Relaxed structures from a DFT study of Y on Sn's site in SnO2 (P42/mnm)

They can include metastable forms, forms that only their symmetry keeps from distorting, and reference structures, such as a clean host or a free molecule. Many lattices were held, and may come from another functional. Learned potentials proposed many of the starting structures, and made any amorphous part.

A supercell with the defect (80 O, 39 Sn and 1 Y atoms, net moment 1 μB), relaxed in HSE06:
120
Lattice="9.5191 -4.7596 -6.4013 -4.7596 -9.5191 6.4013 -9.5191 4.7596 -6.4013" pbc="T T T"
O 0.995 -0.989 -11.395
Y 0.111 -0.109 -9.663
O 1.438 -3.261 -9.601
O -1.55 -1.519 -9.581
O -3.269 1.436 -9.579
O -3.857 -5.68 -7.997
O 3.843 -3.853 -8.011
O -0.917 -3.844 -7.99
Sn -2.411 -2.429 -8.005
Sn 2.405 -2.398 -7.978
O -3.843 -0.945 -7.988
O -5.656 0.921 -8.011
O 0.976 -0.969 -7.84
O -3.294 -8.037 -6.401
O -1.449 -6.197 -6.399
O 3.306 -6.222 -6.403
Sn -4.782 -4.758 -6.4
Sn 0.018 -4.757 -6.396
Sn 4.768 -4.772 -6.403
O -3.308 -3.311 -6.389
O 1.501 -3.336 -6.373
O 6.182 -3.285 -6.415
O -6.219 -1.464 -6.4
O -1.468 -1.436 -6.414
Sn -4.766 -0.012 -6.405
O -8.003 1.402 -6.425
O -3.312 1.462 -6.415
Sn 0.087 -0.085 -6.296
O -5.706 -8.571 -4.908
O -0.93 -8.58 -4.791
O 3.815 -8.609 -4.81
Sn -7.127 -7.154 -4.814
Sn 7.12 -7.163 -4.798
Sn -2.372 -7.098 -4.795
Sn 2.378 -7.139 -4.8
O -3.848 -5.664 -4.805
O 0.935 -5.677 -4.799
O 5.677 -5.696 -4.804
O 3.869 -3.855 -4.787
O -5.694 -3.841 -4.789
O -0.897 -3.808 -4.805
Sn -7.141 -2.379 -4.799
Sn -2.374 -2.378 -4.8
Sn 2.429 -2.41 -4.784
O -8.589 -0.915 -4.794
O -3.831 -0.926 -4.808
O -5.669 0.909 -4.795
Sn -7.109 2.357 -4.827
O 0.969 -0.958 -4.718
O -1.491 -10.952 -3.2
Sn -0.008 -9.516 -3.201
Sn 4.732 -9.533 -3.204
O 1.454 -8.065 -3.203
O 6.18 -8.113 -3.208
O -3.246 -7.961 -3.179
O -6.201 -6.246 -3.178
O -1.422 -6.162 -3.206
O 3.305 -6.226 -3.198
Sn -4.755 -4.76 -3.196
Sn 4.778 -4.786 -3.193
Sn -9.55 -4.717 -3.215
Sn 0.025 -4.739 -3.199
O -8.078 -3.284 -3.202
O -3.298 -3.301 -3.199
O 1.495 -3.317 -3.191
O -6.21 -1.464 -3.201
O -1.457 -1.455 -3.2
O -10.982 -1.445 -3.204
Sn -9.518 0.01 -3.2
Sn -4.747 -0.019 -3.201
O -3.304 1.449 -3.211
Sn 2.363 -11.9 -1.604
O 0.914 -10.446 -1.613
O -0.909 -8.591 -1.587
O 3.823 -8.597 -1.6
Sn -2.336 -7.1 -1.603
Sn 2.372 -7.143 -1.601
Sn -7.245 -7.037 -1.599
O -3.833 -5.668 -1.591
O 0.921 -5.693 -1.598
O -8.628 -5.609 -1.606
O -10.46 -3.814 -1.601
O -5.702 -3.846 -1.605
O -0.901 -3.825 -1.595
Sn -11.909 -2.357 -1.596
Sn -7.143 -2.375 -1.601
Sn -2.37 -2.385 -1.596
Sn 2.399 -2.377 -1.599
O -8.586 -0.91 -1.606
O -3.833 -0.931 -1.601
O 0.933 -0.923 -1.614
O -5.733 -8.547 -1.442
O -1.409 -11.006 0.026
O 3.267 -10.946 -0.016
Sn 0.017 -9.53 0.003
O 1.457 -8.064 0.006
O -3.327 -8.043 -0.014
O -10.914 -6.247 -0.02
O -6.235 -6.214 -0.012
O -1.454 -6.203 0.011
Sn -4.768 -4.755 -0.003
Sn 0.018 -4.755 0
Sn -9.547 -4.723 0.013
O -8.075 -3.287 -0.001
O -3.312 -3.31 -0.003
O -1.471 -1.465 -0.002
O 0.936 -10.434 1.623
O -5.667 -8.615 1.611
O -0.941 -8.59 1.581
Sn -7.142 -7.151 1.594
Sn -2.395 -7.125 1.599
O -8.604 -5.68 1.595
O -3.864 -5.694 1.592
O -0.915 -3.837 1.594
O -1.428 -10.981 3.208
Sn -4.759 -9.514 3.224
O -3.305 -8.051 3.2
O -6.231 -6.227 3.191
O -5.693 -8.586 4.784
Sn -4.766 -9.507 6.369
